* chlorine-passivated Si(100)-2×1 surface with one chlorine atom on each dimer atom, etch step (*Si)2(*SiCl)SiCl + NH3(g) → (*Si)2(*SiCl)Si(NH2) + HCl(g) (NH3 replacing Cl), computational cell spanning 1.18 nm² in the surface plane: r2SCAN+rVV10 (remark: its k-points omit Γ, so the gap may be too wide) highest occupied level of the slab relative to the vacuum level before reaction -6.21 eV, slab conduction band minimum (CBM) including surface states, relative to vacuum, before reaction -4.71 eV, E$_{HOMO}$ of the reacted slab (E$_{vac}$ = 0, any gas product removed) -5.94 eV, slab LUMO energy vs. vacuum after reaction, with any gas-phase product removed -4.43 eV